DFT results

* tetragonal (P42/nmc) ZrO2 with La on 6.25% of the cation sites, Ga on 6.25% of the cation sites and compensating vacancies on 3.12% of the O sites, stress-free, one quasi-random Zr28La2Ga2O62 cell: r2SCAN+rVV10 mean net Bader charge of La 2.16 e, mean net Bader charge of Zr 2.69 e, mean net Bader charge of Ga 1.95 e, mean net Bader charge of O -1.35 e
* La-doped m-Hf0.5Zr0.5O2 (P21/c), 6.25 cat% La, with 1.56% compensating O vacancies, epitaxially strained to the (111) plane of the polar phase at -3% biaxial strain, in its own lowest-energy orientation, single Hf15Zr15La2O63 SQS: r2SCAN+rVV10 mean net Bader charge of La 2.13 e, mean net Bader charge of Hf 2.71 e, mean net Bader charge of Zr 2.67 e, mean net Bader charge of O -1.35 e
* tetragonal (P42/nmc) Hf0.5Zr0.5O2 co-doped with La on 3.12% and Y on 3.12% of the cation sites, with compensating vacancies on 1.56% of the O sites, cell and ions relaxed to zero stress, single Hf15Zr15LaYO63 SQS cell: r2SCAN+rVV10 (remark: the tetragonal cell is distorted, and is tetragonal only on average) mean net Bader charge of La 2.15 e, mean net Bader charge of Hf 2.73 e, mean net Bader charge of Zr 2.69 e, mean net Bader charge of Y 2.26 e, mean net Bader charge of O -1.36 e
* monoclinic (P21/c) HfO2 where La and Sc occupy 3.12% and 3.12% of the cation sites and compensating vacancies occupy 1.56% of the O sites, cell and ions relaxed to zero stress, single Hf30LaScO63 SQS cell: r2SCAN+rVV10 mean net Bader charge of La 2.12 e, mean net Bader charge of Hf 2.72 e, mean net Bader charge of Sc 2.13 e, mean net Bader charge of O -1.36 e
* polar o-ZrO2 with 12.5% of the cations replaced by La and 3.12% of the O sites left vacant as compensation, cell and ions relaxed to zero stress, single Zr28La4O62 SQS cell: r2SCAN+rVV10 (remark: the polar phase is strongly distorted) mean net Bader charge of La 2.15 e, mean net Bader charge of Zr 2.68 e, mean net Bader charge of O -1.35 e
* tetragonal (P42/nmc) Hf0.5Zr0.5O2 co-doped with La on 6.25% and Al on 6.25% of the cation sites, with compensating vacancies on 3.12% of the O sites, cell and ions relaxed to zero stress, single Hf14Zr14La2Al2O62 SQS cell: r2SCAN+rVV10 (remark: the tetragonal cell is distorted, and is tetragonal only on average) mean net Bader charge of La 2.17 e, mean net Bader charge of Hf 2.72 e, mean net Bader charge of Zr 2.69 e, mean net Bader charge of Al 2.57 e, mean net Bader charge of O -1.37 e
* monoclinic (P21/c) ZrO2 where La and Si occupy 6.25% and 3.12% of the cation sites and compensating vacancies occupy 1.56% of the O sites, cell and ions relaxed to zero stress, single Zr29La2SiO63 SQS cell: r2SCAN+rVV10 (remark: the monoclinic phase is strongly distorted) mean net Bader charge of La 2.15 e, mean net Bader charge of Zr 2.68 e, mean net Bader charge of Si 3.31 e, mean net Bader charge of O -1.35 e
* monoclinic (P21/c) Hf0.5Zr0.5O2 where La and Ga occupy 6.25% and 6.25% of the cation sites and compensating vacancies occupy 3.12% of the O sites, cell and ions relaxed to zero stress, single Hf14Zr14La2Ga2O62 SQS cell: r2SCAN+rVV10 mean net Bader charge of La 2.15 e, mean net Bader charge of Hf 2.71 e, mean net Bader charge of Zr 2.68 e, mean net Bader charge of Ga 1.99 e, mean net Bader charge of O -1.35 e
* 6.25 cat% La-doped polar orthorhombic ZrO2 (Pca21) with charge-compensating vacancies on 1.56% of the oxygen sites and dopants sequentially filling neighboring cation layers perpendicular to the c axis, Zr30La2O63 supercell, cell shape and volume relaxed to zero stress: r2SCAN+rVV10 mean net Bader charge of La 2.13 e, mean net Bader charge of Zr 2.69 e, mean net Bader charge of O -1.35 e
* tetragonal (P42/nmc) Hf0.5Zr0.5O2 co-doped with La on 6.25% and Y on 6.25% of the cation sites, with compensating vacancies on 3.12% of the O sites, cell and ions relaxed to zero stress, single Hf14Zr14La2Y2O62 SQS cell: r2SCAN+rVV10 mean net Bader charge of La 2.15 e, mean net Bader charge of Hf 2.73 e, mean net Bader charge of Zr 2.69 e, mean net Bader charge of Y 2.26 e, mean net Bader charge of O -1.37 e
* monoclinic (P21/c) ZrO2 with La on 12.5% of the cation sites and compensating vacancies on 3.12% of the O sites, with the dopants filling adjacent cation planes in turn, normal to the polar phase's c axis, stress-free, Zr28La4O62 cell: r2SCAN+rVV10 mean net Bader charge of La 2.15 e, mean net Bader charge of Zr 2.67 e, mean net Bader charge of O -1.34 e
* polar orthorhombic (Pca21) ZrO2 with La on 6.25% of the cation sites and Ta on 6.25% of the cation sites, cell and ions relaxed to zero stress, single Zr28La2Ta2O64 SQS cell: r2SCAN+rVV10 mean net Bader charge of La 2.15 e, mean net Bader charge of Zr 2.69 e, mean net Bader charge of Ta 3.03 e, mean net Bader charge of O -1.34 e
* monoclinic (P21/c) ZrO2 where La and Gd occupy 6.25% and 6.25% of the cation sites and compensating vacancies occupy 3.12% of the O sites, cell and ions relaxed to zero stress, single Zr28La2Gd2O62 SQS cell: r2SCAN+rVV10 mean net Bader charge of La 2.15 e, mean net Bader charge of Zr 2.67 e, mean net Bader charge of Gd 2.20 e, mean net Bader charge of O -1.35 e
* tetragonal (P42/nmc) ZrO2 co-doped with La on 6.25% and Ce on 3.12% of the cation sites, with compensating vacancies on 1.56% of the O sites, cell and ions relaxed to zero stress, single Zr29La2CeO63 SQS cell: r2SCAN+rVV10 mean net Bader charge of La 2.15 e, mean net Bader charge of Zr 2.69 e, mean net Bader charge of Ce 2.42 e, mean net Bader charge of O -1.34 e
* polar orthorhombic (Pca21) ZrO2 with La on 6.25% of the cation sites and Mo on 3.12% of the cation sites, cell and ions relaxed to zero stress, single Zr29La2MoO64 SQS cell: r2SCAN+rVV10 mean net Bader charge of La 2.15 e, mean net Bader charge of Zr 2.69 e, mean net Bader charge of Mo 2.84 e, mean net Bader charge of O -1.33 e
* ZrO2 + 6.25 at.% La + 6.25 at.% Nb (cation basis), orthorhombic Pbca, antipolar, cell and ions relaxed to zero stress, single Zr28La2Nb2O64 SQS cell: r2SCAN+rVV10 mean net Bader charge of La 2.15 e, mean net Bader charge of Zr 2.69 e, mean net Bader charge of Nb 2.88 e, mean net Bader charge of O -1.33 e
* nonpolar orthorhombic Pbcn HfO2 co-doped with 6.25 cat.% La and 6.25 cat.% Sc and charge-compensated by vacancies on 3.12% of the oxygen sites, cell and ions relaxed to zero stress, single Hf28La2Sc2O62 SQS cell: r2SCAN+rVV10 mean net Bader charge of La 2.13 e, mean net Bader charge of Hf 2.72 e, mean net Bader charge of Sc 2.12 e, mean net Bader charge of O -1.37 e
* polar orthorhombic (Pca21) ZrO2 with La on 12.5% of the cation sites and Ta on 12.5% of the cation sites, cell and ions relaxed to zero stress, single Zr24La4Ta4O64 SQS cell: r2SCAN+rVV10 (remark: the polar phase is strongly distorted) mean net Bader charge of La 2.16 e, mean net Bader charge of Zr 2.69 e, mean net Bader charge of Ta 3.01 e, mean net Bader charge of O -1.33 e
* charge-compensated La-doped tetragonal Hf0.5Zr0.5O2 (P42/nmc) with La on 12.5% of cation sites and vacancies on 3.12% of O sites, epitaxially strained to the (111) plane of the polar phase at -2% biaxial strain, in its own lowest-energy orientation, single Hf14Zr14La4O62 SQS: r2SCAN+rVV10 (remark: the tetragonal cell is distorted, and is tetragonal only on average) mean net Bader charge of La 2.15 e, mean net Bader charge of Hf 2.72 e, mean net Bader charge of Zr 2.68 e, mean net Bader charge of O -1.36 e
* HfO2:La (monoclinic P21/c, 6.25 cat.% La, compensating V_O at 1.56% of O sites, dopants sequentially filling adjacent cation planes ⊥ polar-phase c axis), Hf30La2O63 supercell, cell shape and volume relaxed to zero stress: r2SCAN+rVV10 mean net Bader charge of La 2.09 e, mean net Bader charge of Hf 2.72 e, mean net Bader charge of O -1.36 e
* P42/nmc-phase ZrO2 whose cation sites are 12.5% La and whose anion sites are 6.25% F, cell and ions relaxed to zero stress, single Zr28La4O60F4 SQS cell: r2SCAN+rVV10 (remark: the tetragonal cell is distorted, and is tetragonal only on average) mean net Bader charge of La 2.16 e, mean net Bader charge of Zr 2.69 e, mean net Bader charge of F -0.81 e, mean net Bader charge of O -1.35 e
* La-Ta co-doped Pbcn HfO2 (6.25 cat.% La, 6.25 cat.% Ta), cell and ions relaxed to zero stress, single Hf28La2Ta2O64 SQS cell: r2SCAN+rVV10 mean net Bader charge of La 2.17 e, mean net Bader charge of Hf 2.73 e, mean net Bader charge of Ta 3.04 e, mean net Bader charge of O -1.36 e
* La-V co-doped m-ZrO2 (P21/c), 6.25 cat% La and 6.25 cat% V, cell and ions relaxed to zero stress, single Zr28La2V2O64 SQS cell: r2SCAN+rVV10 mean net Bader charge of La 2.15 e, mean net Bader charge of Zr 2.68 e, mean net Bader charge of V 2.35 e, mean net Bader charge of O -1.31 e
* monoclinic (P21/c) ZrO2 where La and Ga occupy 3.12% and 3.12% of the cation sites and compensating vacancies occupy 1.56% of the O sites, cell and ions relaxed to zero stress, single Zr30LaGaO63 SQS cell: r2SCAN+rVV10 mean net Bader charge of La 2.13 e, mean net Bader charge of Zr 2.68 e, mean net Bader charge of Ga 2.02 e, mean net Bader charge of O -1.34 e
* monoclinic (P21/c) Hf0.5Zr0.5O2 where La and Ce occupy 12.5% and 6.25% of the cation sites and compensating vacancies occupy 3.12% of the O sites, cell and ions relaxed to zero stress, single Hf13Zr13La4Ce2O62 SQS cell: r2SCAN+rVV10 mean net Bader charge of La 2.15 e, mean net Bader charge of Hf 2.70 e, mean net Bader charge of Zr 2.68 e, mean net Bader charge of Ce 2.38 e, mean net Bader charge of O -1.34 e
* monoclinic (P21/c) ZrO2 with La on 12.5% of the cation sites, Ti on 6.25% of the cation sites and compensating vacancies on 3.12% of the O sites, stress-free, one quasi-random Zr26La4Ti2O62 cell: r2SCAN+rVV10 mean net Bader charge of La 2.15 e, mean net Bader charge of Zr 2.67 e, mean net Bader charge of Ti 2.33 e, mean net Bader charge of O -1.33 e
* monoclinic (P21/c) ZrO2 where La and Si occupy 12.5% and 6.25% of the cation sites and compensating vacancies occupy 3.12% of the O sites, cell and ions relaxed to zero stress, single Zr26La4Si2O62 SQS cell: r2SCAN+rVV10 mean net Bader charge of La 2.15 e, mean net Bader charge of Zr 2.67 e, mean net Bader charge of Si 3.30 e, mean net Bader charge of O -1.37 e
* orthorhombic Pca2_1 Hf0.5Zr0.5O2 with La and Ga on 3.12% and 3.12% of the cation sites and compensating V_O on 1.56% of the O sites, cell and ions relaxed to zero stress, single Hf15Zr15LaGaO63 SQS cell: r2SCAN+rVV10 mean net Bader charge of La 2.12 e, mean net Bader charge of Hf 2.73 e, mean net Bader charge of Zr 2.69 e, mean net Bader charge of Ga 1.99 e, mean net Bader charge of O -1.35 e